Relaxed structures from a DFT study of the reaction O-AlMeCl* + H → O-AlMe* + HCl (ligand's removal by a hydrogen atom; following O-H* + AlMe2Cl → O-AlMeCl* + CH4; the grafted Al is bonded to one O and one OH of the surface) on α-cristobalite SiO2(101) with 4.9 single silanols per nm²

They can include metastable forms, forms that only their symmetry keeps from distorting, and reference structures, such as a clean host or a free molecule. Many lattices were held, and may come from another functional. Learned potentials proposed many of the starting structures, and made any amorphous part.

A slab (1 Al, 1 C, 1 Cl, 18 H, 64 O and 32 Si atoms), relaxed in r2SCAN+rVV10 with the first 40 atoms held:
117
Lattice="12.8567 0 0 -2.0524 12.6918 0 0 0 22.5" pbc="T T F"
H 7.08 2.814 6
H 3.353 5.987 6
H -0.375 9.16 6
H 8.755 12.333 6
H 1.73 0.184 6.474
H 10.859 3.357 6.474
H 7.132 6.53 6.474
H 3.405 9.703 6.474
O 5.86 1.102 7.332
O 2.133 4.275 7.332
O 11.262 7.448 7.332
O 7.535 10.621 7.332
Si 6.589 2.542 7.355
Si 2.862 5.715 7.355
Si -0.866 8.888 7.355
Si 8.264 12.061 7.355
Si 2.254 0.295 7.843
O 9.267 0.518 7.774
Si 11.383 3.467 7.843
O 5.539 3.691 7.774
Si 7.656 6.64 7.843
O 1.812 6.864 7.774
Si 3.929 9.813 7.843
O 10.941 10.037 7.774
O 0 2.816 7.898
O 9.129 5.989 7.898
O 5.402 9.162 7.898
O 1.675 12.335 7.898
Si 5.232 0.017 8.345
O 2.383 1.84 8.29
Si 1.505 3.19 8.345
O 11.512 5.013 8.29
Si 10.634 6.363 8.345
O 7.785 8.186 8.29
Si 6.907 9.536 8.345
O 4.058 11.358 8.29
O 7.806 2.577 8.414
O 4.078 5.75 8.414
O 0.351 8.923 8.414
O 9.481 12.096 8.414
Si 9.105 1.718 8.858
O 10.407 2.674 8.867
Si 5.379 4.895 8.857
O 6.682 5.849 8.865
Si 1.65 8.064 8.85
O 2.954 9.021 8.865
Si 10.783 11.237 8.858
O -0.776 12.197 8.863
O 5.215 0.663 9.827
O 1.51 3.843 9.816
O 10.645 7.003 9.825
O 6.961 10.192 9.813
O 1.453 7.466 10.336
O 8.911 1.148 10.365
O 5.189 4.358 10.37
O 10.615 10.655 10.357
O 0.031 2.203 11.243
O 5.452 8.523 11.169
Si 6.256 9.927 11.226
Si 4.519 0.455 11.27
Si 0.819 3.62 11.251
O 9.192 5.345 11.256
Si 9.967 6.77 11.266
O 1.657 11.75 11.266
O 5.219 11.136 11.52
O 3.565 1.701 11.631
O -0.197 4.838 11.563
O 8.942 7.98 11.587
Si 9.372 1.355 11.908
Si 5.64 4.583 11.913
Si 1.91 7.724 11.869
Si 11.062 10.885 11.903
O 3.388 7.127 12.138
O 10.845 0.772 12.181
O 7.106 3.971 12.18
O 2.033 9.295 12.185
O -0.335 10.284 12.219
O -1.697 12.461 12.242
O 9.444 2.915 12.304
O 5.767 6.153 12.3
Si 4.929 7.527 12.347
O 5.723 0.44 12.37
Si 12.401 1.153 12.39
O 1.977 3.67 12.373
Si 8.659 4.323 12.408
O 11.122 6.813 12.398
O 7.379 9.958 12.386
Si 1.223 10.681 12.428
Si 4.982 12.259 12.645
Si -0.409 5.944 12.733
Si 8.715 9.102 12.738
O 8.319 0.515 12.836
Si 3.298 2.827 12.778
O 0.862 6.942 12.824
O 9.973 10.11 12.825
O 4.574 3.822 12.856
O -0.195 1.831 13.846
O 5.166 8.328 13.762
O 1.625 11.288 13.844
O 8.912 5.02 13.859
H 4.935 10.45 14.037
O 4.58 11.364 14.025
O -0.757 5.207 14.143
H 0.718 1.794 14.172
O 2.889 2.174 14.197
H 9.821 4.972 14.191
H 6.046 8.213 14.154
O 8.35 8.381 14.152
H -0.337 4.359 14.327
H 8.733 7.513 14.327
H 3.543 1.671 14.718
Al 2.896 11.375 15.018
H 3.109 8.927 15.72
Cl 5.061 0.669 15.843
C 3.123 9.892 16.237
H 4.061 9.95 16.799
H 2.314 9.87 16.975

A slab (1 Al, 1 C, 1 Cl, 19 H, 64 O and 32 Si atoms, net moment 1 μB), relaxed in r2SCAN+rVV10 with the first 40 atoms held:
118
Lattice="12.8567 0 0 -2.0524 12.6918 0 0 0 22.5" pbc="T T F"
H 7.08 2.814 6
H 3.353 5.987 6
H -0.375 9.16 6
H 8.755 12.333 6
H 1.73 0.184 6.474
H 10.859 3.357 6.474
H 7.132 6.53 6.474
H 3.405 9.703 6.474
O 5.86 1.102 7.332
O 2.133 4.275 7.332
O 11.262 7.448 7.332
O 7.535 10.621 7.332
Si 6.589 2.542 7.355
Si 2.862 5.715 7.355
Si -0.866 8.888 7.355
Si 8.264 12.061 7.355
Si 2.254 0.294 7.843
O 9.266 0.518 7.774
Si 11.383 3.467 7.843
O 5.539 3.691 7.774
Si 7.656 6.64 7.843
O 1.812 6.864 7.774
Si 3.929 9.813 7.843
O 10.942 10.037 7.774
O 0 2.816 7.898
O 9.129 5.989 7.898
O 5.402 9.162 7.898
O 1.675 12.335 7.898
Si 5.232 0.017 8.345
O 2.383 1.84 8.29
Si 1.505 3.19 8.345
O 11.512 5.013 8.29
Si 10.634 6.363 8.345
O 7.785 8.186 8.29
Si 6.907 9.536 8.345
O 4.058 11.358 8.29
O 7.806 2.577 8.414
O 4.078 5.75 8.414
O 0.351 8.923 8.414
O 9.48 12.096 8.414
Si 1.65 8.064 8.85
Si 9.106 1.718 8.857
O 10.408 2.674 8.867
Si 5.378 4.895 8.857
O 6.682 5.849 8.864
O 2.953 9.02 8.864
Si 10.782 11.236 8.857
O -0.776 12.198 8.863
O 5.219 0.665 9.826
O 1.51 3.841 9.816
O 10.647 7.007 9.823
O 6.963 10.196 9.811
O 1.451 7.466 10.335
O 8.914 1.145 10.363
O 5.191 4.357 10.37
O 10.614 10.652 10.354
O 0.03 2.203 11.245
O 5.46 8.522 11.164
Si 6.26 9.928 11.225
Si 4.521 0.454 11.267
Si 0.821 3.619 11.253
O 9.198 5.345 11.25
Si 9.971 6.772 11.264
O 1.66 11.748 11.255
O 5.221 11.135 11.522
O 3.565 1.698 11.629
O -0.194 4.837 11.567
O 8.946 7.981 11.583
Si 9.377 1.352 11.905
Si 5.647 4.58 11.91
Si 1.914 7.723 11.866
Si 11.066 10.883 11.899
O 3.393 7.124 12.126
O 10.848 0.766 12.18
O 7.114 3.967 12.169
O 2.039 9.294 12.183
O -0.331 10.28 12.21
O -1.69 12.458 12.234
O 9.453 2.914 12.294
O 5.773 6.15 12.295
Si 4.934 7.525 12.34
O 5.722 0.438 12.37
Si 12.404 1.148 12.39
O 1.98 3.665 12.375
Si 8.667 4.321 12.4
O 11.127 6.818 12.395
O 7.386 9.96 12.383
Si 1.227 10.68 12.42
Si 4.984 12.261 12.645
Si -0.406 5.948 12.733
Si 8.72 9.102 12.736
O 8.32 0.517 12.833
Si 3.303 2.823 12.777
O 0.868 6.942 12.824
O 9.979 10.11 12.824
O 4.581 3.816 12.854
O -0.192 1.816 13.85
O 5.166 8.325 13.755
O 1.625 11.294 13.834
O 8.918 5.014 13.852
H 4.941 10.459 14.045
O 4.582 11.371 14.028
O -0.759 5.218 14.145
H 0.722 1.781 14.175
O 2.898 2.166 14.195
H 9.827 4.966 14.186
H 6.038 8.199 14.161
O 8.36 8.382 14.15
H -0.321 4.383 14.347
H 8.739 7.512 14.323
H 3.553 1.661 14.714
Al 2.892 11.361 15.012
H 3.115 8.892 15.655
Cl 5.041 0.642 15.875
H 4.735 3.992 15.875
C 3.117 9.847 16.192
H 4.048 9.897 16.766
H 2.302 9.803 16.922

A slab (1 Al, 1 C, 1 Cl, 19 H, 64 O and 32 Si atoms, net moment 1 μB), relaxed in r2SCAN+rVV10 with the first 40 atoms held:
118
Lattice="12.8567 0 0 -2.0524 12.6918 0 0 0 22.5" pbc="T T F"
H 7.08 2.814 6
H 3.353 5.987 6
H -0.375 9.16 6
H 8.755 12.333 6
H 1.73 0.184 6.474
H 10.859 3.357 6.474
H 7.132 6.53 6.474
H 3.405 9.703 6.474
O 5.86 1.102 7.332
O 2.133 4.275 7.332
O 11.262 7.448 7.332
O 7.535 10.621 7.332
Si 6.589 2.542 7.355
Si 2.862 5.715 7.355
Si -0.866 8.888 7.355
Si 8.264 12.061 7.355
Si 2.254 0.294 7.843
O 9.266 0.518 7.774
Si 11.383 3.467 7.843
O 5.539 3.691 7.774
Si 7.656 6.64 7.843
O 1.812 6.864 7.774
Si 3.929 9.813 7.843
O 10.942 10.037 7.774
O 0 2.816 7.898
O 9.129 5.989 7.898
O 5.402 9.162 7.898
O 1.675 12.335 7.898
Si 5.232 0.017 8.345
O 2.383 1.84 8.29
Si 1.505 3.19 8.345
O 11.512 5.013 8.29
Si 10.634 6.363 8.345
O 7.785 8.186 8.29
Si 6.907 9.536 8.345
O 4.058 11.358 8.29
O 7.806 2.577 8.414
O 4.078 5.75 8.414
O 0.351 8.923 8.414
O 9.48 12.096 8.414
Si 9.106 1.718 8.858
O 10.408 2.674 8.867
Si 5.378 4.895 8.856
O 6.682 5.848 8.864
Si 1.649 8.064 8.85
O 2.953 9.02 8.864
Si 10.782 11.236 8.857
O -0.777 12.197 8.862
O 5.219 0.662 9.827
O 1.511 3.842 9.816
O 10.646 7.003 9.824
O 6.961 10.193 9.812
O 1.453 7.464 10.335
O 8.917 1.15 10.367
O 5.185 4.357 10.368
O 10.613 10.648 10.353
O 0.035 2.199 11.243
O 5.459 8.517 11.166
Si 6.258 9.924 11.227
Si 4.521 0.451 11.268
Si 0.823 3.616 11.253
O 9.202 5.339 11.256
Si 9.973 6.767 11.267
O 1.66 11.745 11.259
O 5.219 11.13 11.527
O 3.564 1.695 11.627
O -0.193 4.833 11.57
O 8.945 7.974 11.586
Si 9.377 1.352 11.911
Si 5.644 4.578 11.909
Si 1.915 7.72 11.867
Si 11.066 10.876 11.897
O 3.394 7.12 12.128
O 10.851 0.769 12.181
O 7.112 3.966 12.158
O 2.041 9.291 12.182
O -0.331 10.274 12.208
O -1.69 12.452 12.23
O 9.45 2.911 12.311
O 5.772 6.146 12.298
Si 4.934 7.521 12.343
O 5.722 0.435 12.373
Si 12.409 1.145 12.388
O 1.982 3.663 12.375
Si 8.663 4.318 12.405
O 11.129 6.813 12.397
O 7.384 9.954 12.385
Si 1.226 10.675 12.421
Si 4.982 12.257 12.65
Si -0.404 5.943 12.736
Si 8.719 9.097 12.737
O 8.323 0.507 12.835
Si 3.304 2.82 12.777
O 0.869 6.938 12.824
O 9.979 10.103 12.822
O 4.582 3.813 12.854
O -0.178 1.812 13.846
O 5.167 8.319 13.759
O 1.622 11.283 13.839
O 8.904 5.023 13.855
O 4.577 11.367 14.032
O -0.751 5.215 14.15
H 4.942 10.458 14.054
H 0.739 1.777 14.166
O 2.9 2.163 14.195
H 9.804 4.958 14.208
H 6.041 8.196 14.161
O 8.36 8.377 14.152
H -0.316 4.378 14.349
H 8.737 7.505 14.321
H 3.552 1.659 14.718
H 7.155 2.618 14.754
Al 2.888 11.35 15.018
H 3.18 8.888 15.65
Cl 5.027 0.626 15.892
C 3.129 9.836 16.196
H 4.041 9.917 16.797
H 2.295 9.753 16.901

A slab (1 Al, 1 C, 1 Cl, 19 H, 64 O and 32 Si atoms, net moment 1 μB), relaxed in r2SCAN+rVV10 with the first 40 atoms held:
118
Lattice="12.8567 0 0 -2.0524 12.6918 0 0 0 22.5" pbc="T T F"
H 7.08 2.814 6
H 3.353 5.987 6
H -0.375 9.16 6
H 8.755 12.333 6
H 1.73 0.184 6.474
H 10.859 3.357 6.474
H 7.132 6.53 6.474
H 3.405 9.703 6.474
O 5.86 1.102 7.332
O 2.133 4.275 7.332
O 11.262 7.448 7.332
O 7.535 10.621 7.332
Si 6.589 2.542 7.355
Si 2.862 5.715 7.355
Si -0.866 8.888 7.355
Si 8.264 12.061 7.355
Si 2.254 0.294 7.843
O 9.266 0.518 7.774
Si 11.383 3.467 7.843
O 5.539 3.691 7.774
Si 7.656 6.64 7.843
O 1.812 6.864 7.774
Si 3.929 9.813 7.843
O 10.942 10.037 7.774
O 0 2.816 7.898
O 9.129 5.989 7.898
O 5.402 9.162 7.898
O 1.675 12.335 7.898
Si 5.232 0.017 8.345
O 2.383 1.84 8.29
Si 1.505 3.19 8.345
O 11.512 5.013 8.29
Si 10.634 6.363 8.345
O 7.785 8.186 8.29
Si 6.907 9.536 8.345
O 4.058 11.358 8.29
O 7.806 2.577 8.414
O 4.078 5.75 8.414
O 0.351 8.923 8.414
O 9.48 12.096 8.414
Si 9.107 1.717 8.851
O 10.405 2.677 8.868
Si 5.378 4.894 8.853
O 6.682 5.848 8.865
Si 1.65 8.063 8.852
O 2.953 9.02 8.865
Si 10.783 11.238 8.854
O -0.776 12.198 8.864
O 5.224 0.683 9.814
O 1.527 3.84 9.82
O 10.638 6.997 9.831
O 6.922 10.19 9.822
O 8.93 1.113 10.344
O 1.462 7.454 10.336
O 10.615 10.652 10.35
O 5.191 4.327 10.353
O 0.056 2.204 11.243
O 5.482 8.519 11.237
Si 4.549 0.459 11.26
Si 0.851 3.615 11.264
O 9.199 5.382 11.321
Si 9.99 6.795 11.29
Si 6.262 9.934 11.266
O 1.738 11.728 11.265
O 3.557 1.675 11.625
O -0.164 4.833 11.584
O 8.987 8.016 11.623
O 5.226 11.13 11.623
Si 9.429 1.337 11.87
Si 5.667 4.541 11.887
Si 1.953 7.699 11.862
Si -1.737 10.886 11.877
O 10.895 0.737 12.143
O 7.134 3.907 12.121
O 3.423 7.074 12.11
O -0.282 10.258 12.144
O 9.522 2.91 12.205
O 2.09 9.268 12.171
O -1.618 12.461 12.207
O 5.767 0.509 12.339
O 5.816 6.108 12.261
Si 12.446 1.131 12.373
O 1.999 3.643 12.4
Si 8.677 4.272 12.379
O 11.161 6.825 12.407
Si 4.96 7.472 12.37
O 7.421 9.984 12.393
Si 1.273 10.65 12.408
Si -0.375 5.949 12.743
Si 5.01 12.326 12.68
O 8.377 0.545 12.827
Si 3.329 2.798 12.782
O 4.603 3.793 12.838
O 0.905 6.932 12.833
Si 8.765 9.157 12.757
O 10.039 10.144 12.834
O -0.175 1.78 13.846
O 5.166 8.173 13.831
O 1.61 11.236 13.844
O 8.875 4.82 13.91
O 4.558 11.625 14.138
H 0.733 1.736 14.185
O 2.973 2.131 14.214
H 9.795 4.868 14.212
O -0.743 5.228 14.158
H 6.047 8.077 14.217
O 8.41 8.492 14.2
H -0.267 4.423 14.391
H 4.991 10.792 14.386
H 3.617 1.517 14.632
H 9.042 7.888 14.598
H 7.735 3.59 15
Al 2.751 11.796 15.035
Cl 6.944 2.661 15.434
H 3.412 9.576 16.097
C 3.126 10.556 16.501
H 2.247 10.395 17.132
H 3.933 10.903 17.153

A slab (1 Al, 1 C, 1 Cl, 19 H, 64 O and 32 Si atoms, net moment 1 μB), relaxed in r2SCAN+rVV10 with the first 40 atoms held:
118
Lattice="12.8567 0 0 -2.0524 12.6918 0 0 0 22.5" pbc="T T F"
H 7.08 2.814 6
H 3.353 5.987 6
H -0.375 9.16 6
H 8.755 12.333 6
H 1.73 0.184 6.474
H 10.859 3.357 6.474
H 7.132 6.53 6.474
H 3.405 9.703 6.474
O 5.86 1.102 7.332
O 2.133 4.275 7.332
O 11.262 7.448 7.332
O 7.535 10.621 7.332
Si 6.589 2.542 7.355
Si 2.862 5.715 7.355
Si -0.866 8.888 7.355
Si 8.264 12.061 7.355
Si 2.254 0.294 7.843
O 9.266 0.518 7.774
Si 11.383 3.467 7.843
O 5.539 3.691 7.774
Si 7.656 6.64 7.843
O 1.812 6.864 7.774
Si 3.929 9.813 7.843
O 10.942 10.037 7.774
O 0 2.816 7.898
O 9.129 5.989 7.898
O 5.402 9.162 7.898
O 1.675 12.335 7.898
Si 5.232 0.017 8.345
O 2.383 1.84 8.29
Si 1.505 3.19 8.345
O 11.512 5.013 8.29
Si 10.634 6.363 8.345
O 7.785 8.186 8.29
Si 6.907 9.536 8.345
O 4.058 11.358 8.29
O 7.806 2.577 8.414
O 4.078 5.75 8.414
O 0.351 8.923 8.414
O 9.48 12.096 8.414
Si 9.106 1.717 8.852
O 10.405 2.677 8.867
Si 5.378 4.894 8.853
O 6.682 5.849 8.865
Si 1.65 8.063 8.853
O 2.953 9.02 8.864
Si 10.783 11.238 8.854
O -0.776 12.198 8.864
O 5.221 0.683 9.813
O 1.526 3.835 9.823
O 10.639 7 9.829
O 6.92 10.191 9.821
O 8.927 1.115 10.345
O 1.461 7.459 10.338
O 5.193 4.327 10.353
O 10.613 10.652 10.35
O 0.053 2.197 11.243
O 5.483 8.515 11.229
Si 4.542 0.457 11.258
Si 0.848 3.609 11.266
O 9.204 5.374 11.309
Si 9.989 6.792 11.287
Si 6.259 9.932 11.263
O 1.734 11.724 11.26
O 3.549 1.669 11.629
O -0.168 4.827 11.583
O 8.98 8.007 11.622
O 5.22 11.124 11.624
Si 9.422 1.336 11.873
Si 5.666 4.542 11.889
Si 1.95 7.701 11.866
Si -1.742 10.882 11.879
O 10.888 0.734 12.143
O 7.134 3.912 12.125
O 3.421 7.078 12.11
O -0.285 10.258 12.146
O 9.518 2.907 12.216
O 2.085 9.268 12.187
O -1.627 12.456 12.218
O 5.761 0.506 12.337
O 5.812 6.108 12.266
Si 12.438 1.128 12.376
O 1.993 3.635 12.406
Si 8.679 4.274 12.377
O 11.159 6.822 12.404
Si 4.959 7.475 12.368
O 7.419 9.983 12.388
Si 1.269 10.652 12.41
Si -0.378 5.944 12.741
Si 5.003 12.321 12.678
O 8.368 0.541 12.828
Si 3.326 2.795 12.786
O 4.6 3.791 12.835
O 0.902 6.927 12.831
Si 8.759 9.15 12.754
O 10.037 10.132 12.832
O -0.188 1.784 13.847
O 5.169 8.186 13.824
O 1.604 11.247 13.843
O 8.885 4.841 13.901
O 4.545 11.622 14.136
H 0.715 1.733 14.196
O 2.978 2.134 14.221
H 9.807 4.884 14.201
O -0.751 5.224 14.156
H 6.053 8.094 14.206
O 8.396 8.487 14.196
H -0.287 4.41 14.382
H 4.954 10.771 14.367
H 3.634 1.526 14.635
H 9.019 7.87 14.59
H 7.738 3.684 15.006
Al 2.737 11.859 15.017
Cl 6.933 2.78 15.466
H 3.308 9.712 16.274
C 3.051 10.734 16.582
H 2.152 10.663 17.202
H 3.857 11.109 17.221

A slab (1 Al, 1 C, 18 H, 64 O and 32 Si atoms, net moment 1 μB), relaxed in r2SCAN+rVV10 with the first 40 atoms held:
116
Lattice="12.8567 0 0 -2.0524 12.6918 0 0 0 22.5" pbc="T T F"
H 7.08 2.814 6
H 3.353 5.987 6
H -0.375 9.16 6
H 8.755 12.333 6
H 1.73 0.184 6.474
H 10.859 3.357 6.474
H 7.132 6.53 6.474
H 3.405 9.703 6.474
O 5.86 1.102 7.332
O 2.133 4.275 7.332
O 11.262 7.448 7.332
O 7.535 10.621 7.332
Si 6.589 2.542 7.355
Si 2.862 5.715 7.355
Si -0.866 8.888 7.355
Si 8.264 12.061 7.355
Si 2.254 0.295 7.843
O 9.267 0.518 7.774
Si 11.383 3.467 7.843
O 5.539 3.691 7.774
Si 7.656 6.64 7.843
O 1.812 6.864 7.774
Si 3.929 9.813 7.843
O 10.941 10.037 7.774
O 0 2.816 7.898
O 9.129 5.989 7.898
O 5.402 9.162 7.898
O 1.675 12.335 7.898
Si 5.232 0.017 8.345
O 2.383 1.84 8.29
Si 1.505 3.19 8.345
O 11.512 5.013 8.29
Si 10.634 6.363 8.345
O 7.785 8.186 8.29
Si 6.907 9.536 8.345
O 4.058 11.358 8.29
O 7.806 2.577 8.414
O 4.078 5.75 8.414
O 0.351 8.923 8.414
O 9.481 12.096 8.414
Si 9.106 1.718 8.855
O 10.407 2.675 8.867
Si 5.379 4.894 8.855
O 6.682 5.849 8.865
Si 1.651 8.063 8.852
O 2.953 9.021 8.863
Si 10.782 11.237 8.855
O -0.776 12.198 8.863
O 5.226 0.665 9.827
O 1.51 3.838 9.819
O 10.639 7.001 9.827
O 6.948 10.194 9.814
O 1.465 7.463 10.339
O 10.603 10.653 10.35
O 8.916 1.137 10.357
O 5.195 4.346 10.366
O 5.447 8.531 11.186
Si 6.245 9.938 11.232
O 1.663 11.748 11.25
Si 4.524 0.452 11.265
O 0.016 2.215 11.251
Si 0.814 3.625 11.254
O 9.169 5.366 11.268
Si 9.958 6.783 11.269
O 5.211 11.148 11.535
O 3.56 1.696 11.615
O -0.191 4.85 11.567
O 8.947 8.004 11.588
Si 9.374 1.357 11.898
Si 5.645 4.576 11.907
Si 1.916 7.731 11.874
Si 11.064 10.89 11.889
O 10.842 0.765 12.185
O 7.107 3.959 12.19
O 3.389 7.128 12.158
O 2.037 9.304 12.176
O -0.335 10.279 12.188
O -1.686 12.467 12.217
O 9.459 2.923 12.266
O 5.767 6.146 12.283
O 5.715 0.452 12.382
Si 12.398 1.148 12.387
O 1.972 3.66 12.382
Si 8.661 4.319 12.407
O 11.114 6.818 12.402
Si 4.933 7.524 12.36
O 7.377 9.976 12.385
Si 1.22 10.684 12.415
Si -0.411 5.959 12.734
Si 8.716 9.128 12.736
Si 4.978 12.271 12.664
O 8.31 0.543 12.832
Si 3.3 2.82 12.758
O 0.856 6.957 12.825
O 9.976 10.133 12.826
O 4.577 3.81 12.85
O 5.187 8.295 13.782
O 1.587 11.314 13.829
O -0.194 1.803 13.854
O 8.922 4.975 13.874
O -0.76 5.222 14.144
H 6.083 8.205 14.144
H 4.949 10.508 14.101
O 4.596 11.419 14.065
H 0.723 1.763 14.169
O 2.907 2.152 14.183
H 9.84 4.949 14.183
O 8.35 8.42 14.156
H -0.303 4.398 14.351
H 8.808 7.607 14.394
H 3.542 1.599 14.657
Al 2.816 11.381 15.076
H 5.33 1.244 15.287
C 4.956 0.454 15.957
H 3.994 0.77 16.38
H 5.655 0.434 16.799

A slab (1 Al, 1 C, 18 H, 64 O and 32 Si atoms, net moment 1 μB), relaxed in r2SCAN+rVV10 with the first 40 atoms held:
116
Lattice="12.8567 0 0 -2.0524 12.6918 0 0 0 22.5" pbc="T T F"
H 7.08 2.814 6
H 3.353 5.987 6
H -0.375 9.16 6
H 8.755 12.333 6
H 1.73 0.184 6.474
H 10.859 3.357 6.474
H 7.132 6.53 6.474
H 3.405 9.703 6.474
O 5.86 1.102 7.332
O 2.133 4.275 7.332
O 11.262 7.448 7.332
O 7.535 10.621 7.332
Si 6.589 2.542 7.355
Si 2.862 5.715 7.355
Si -0.866 8.888 7.355
Si 8.264 12.061 7.355
Si 2.254 0.295 7.843
O 9.267 0.518 7.774
Si 11.383 3.467 7.843
O 5.539 3.691 7.774
Si 7.656 6.64 7.843
O 1.812 6.864 7.774
Si 3.929 9.813 7.843
O 10.941 10.037 7.774
O 0 2.816 7.898
O 9.129 5.989 7.898
O 5.402 9.162 7.898
O 1.675 12.335 7.898
Si 5.232 0.017 8.345
O 2.383 1.84 8.29
Si 1.505 3.19 8.345
O 11.512 5.013 8.29
Si 10.634 6.363 8.345
O 7.785 8.186 8.29
Si 6.907 9.536 8.345
O 4.058 11.358 8.29
O 7.806 2.577 8.414
O 4.078 5.75 8.414
O 0.351 8.923 8.414
O 9.481 12.096 8.414
Si 1.629 8.045 8.831
Si 9.107 1.722 8.852
O 10.41 2.674 8.868
Si 5.377 4.906 8.875
O 6.692 5.843 8.86
O 2.943 8.998 8.865
Si 10.793 11.236 8.865
O -0.777 12.209 8.86
O 1.533 3.85 9.815
O 10.635 7.026 9.816
O 6.968 10.177 9.824
O 5.232 0.621 9.85
O 1.262 7.255 10.192
O 8.912 1.165 10.364
O 5.193 4.495 10.436
O 10.727 10.664 10.383
O 0.039 2.212 11.199
Si 0.826 3.625 11.238
O 5.446 8.545 11.198
Si 6.267 9.929 11.249
Si 4.564 0.458 11.311
O 9.175 5.406 11.264
Si 9.969 6.819 11.265
O 1.647 11.797 11.394
O 5.25 11.174 11.518
O 3.655 1.75 11.631
O -0.208 4.82 11.567
O 8.965 8.037 11.606
Si 1.819 7.587 11.66
O 1.905 9.187 11.698
O 3.309 6.995 11.772
Si 9.374 1.423 11.895
Si -1.724 10.931 11.943
Si 5.586 4.768 11.998
O 10.849 0.855 12.178
O -1.672 12.517 12.245
O 9.369 2.983 12.28
O 7.058 4.168 12.275
Si 4.682 7.648 12.335
O 5.751 0.414 12.433
Si 12.411 1.197 12.37
O 1.964 3.639 12.387
Si 8.634 4.416 12.435
O 11.137 6.833 12.383
O 7.387 9.96 12.419
O -0.282 10.367 12.414
Si 1.338 10.533 12.38
O 5.612 6.312 12.512
Si -0.421 5.938 12.725
Si 5.05 12.281 12.663
O 8.357 0.572 12.847
Si 3.328 2.864 12.764
O 0.868 6.919 12.79
Si 8.764 9.154 12.768
O 9.987 10.206 12.824
O 4.544 3.909 12.898
O 4.381 8.602 13.586
O -0.194 1.905 13.819
O 2.15 10.661 13.756
O 8.942 5.083 13.887
O -0.766 5.207 14.139
O 4.856 11.416 14.101
H 0.711 1.845 14.162
O 2.961 2.155 14.187
H 9.871 5.122 14.163
O 8.628 8.479 14.234
H -0.419 4.316 14.274
H 8.414 7.541 14.29
Al 3.596 9.928 14.431
H 3.629 1.628 14.634
H 5.697 11.209 14.555
H 7.005 10.158 15.194
C 3.643 9.744 16.356
H 3.001 8.92 16.686
H 4.647 9.518 16.734
H 3.295 10.643 16.874

A slab (1 Al, 1 C, 18 H, 64 O and 32 Si atoms, net moment 1 μB), relaxed in r2SCAN+rVV10 with the first 40 atoms held:
116
Lattice="12.8567 0 0 -2.0524 12.6918 0 0 0 22.5" pbc="T T F"
H 7.08 2.814 6
H 3.353 5.987 6
H -0.375 9.16 6
H 8.755 12.333 6
H 1.73 0.184 6.474
H 10.859 3.357 6.474
H 7.132 6.53 6.474
H 3.405 9.703 6.474
O 5.86 1.102 7.332
O 2.133 4.275 7.332
O 11.262 7.448 7.332
O 7.535 10.621 7.332
Si 6.589 2.542 7.355
Si 2.862 5.715 7.355
Si -0.866 8.888 7.355
Si 8.264 12.061 7.355
Si 2.254 0.295 7.843
O 9.267 0.518 7.774
Si 11.383 3.467 7.843
O 5.539 3.691 7.774
Si 7.656 6.64 7.843
O 1.812 6.864 7.774
Si 3.929 9.813 7.843
O 10.941 10.037 7.774
O 0 2.816 7.898
O 9.129 5.989 7.898
O 5.402 9.162 7.898
O 1.675 12.335 7.898
Si 5.232 0.017 8.345
O 2.383 1.84 8.29
Si 1.505 3.19 8.345
O 11.512 5.013 8.29
Si 10.634 6.363 8.345
O 7.785 8.186 8.29
Si 6.907 9.536 8.345
O 4.058 11.358 8.29
O 7.806 2.577 8.414
O 4.078 5.75 8.414
O 0.351 8.923 8.414
O 9.481 12.096 8.414
Si 9.106 1.718 8.855
O 10.407 2.675 8.868
Si 5.379 4.895 8.855
O 6.682 5.848 8.865
Si 1.65 8.065 8.853
O 2.954 9.02 8.864
Si 10.782 11.237 8.855
O -0.776 12.198 8.863
O 5.227 0.664 9.826
O 1.511 3.839 9.818
O 10.642 7.001 9.826
O 6.95 10.192 9.814
O 1.458 7.477 10.344
O 8.915 1.14 10.358
O 5.193 4.346 10.366
O 10.608 10.653 10.352
O 0.025 2.207 11.246
O 5.456 8.523 11.186
Si 6.251 9.932 11.233
O 1.677 11.734 11.248
Si 4.529 0.444 11.264
Si 0.818 3.62 11.253
O 9.177 5.359 11.264
Si 9.963 6.778 11.269
O 5.215 11.142 11.536
O 3.558 1.683 11.615
O -0.191 4.841 11.57
O 8.948 7.995 11.589
Si 9.377 1.355 11.898
Si 5.646 4.57 11.907
Si 1.916 7.729 11.879
Si 11.069 10.886 11.893
O 3.391 7.123 12.145
O 10.847 0.763 12.178
O 7.11 3.955 12.182
O 2.04 9.297 12.21
O -0.33 10.278 12.193
O -1.684 12.462 12.226
O 9.462 2.92 12.274
O 5.767 6.138 12.29
O 5.722 0.451 12.377
Si 12.402 1.146 12.386
O 1.978 3.657 12.378
Si 8.663 4.317 12.404
O 11.12 6.814 12.401
Si 4.934 7.518 12.358
O 7.383 9.971 12.386
Si 1.225 10.684 12.424
Si -0.409 5.951 12.735
Si 8.72 9.12 12.738
Si 4.984 12.268 12.662
O 8.316 0.538 12.833
Si 3.302 2.81 12.757
O 4.581 3.797 12.848
O 0.863 6.945 12.828
O 9.981 10.124 12.826
O -0.195 1.809 13.849
O 5.18 8.29 13.781
O 1.589 11.337 13.83
O 8.918 4.983 13.868
O -0.76 5.215 14.146
H 4.944 10.507 14.102
O 4.596 11.419 14.064
H 0.72 1.768 14.168
O 2.903 2.142 14.18
H 9.833 4.949 14.185
H 6.069 8.193 14.155
O 8.356 8.406 14.156
H -0.312 4.386 14.348
H 8.791 7.574 14.37
H 3.525 1.559 14.635
Al 2.821 11.408 15.074
H 5.36 1.281 15.275
C 4.999 0.484 15.942
H 4.061 0.811 16.407
H 5.727 0.438 16.759
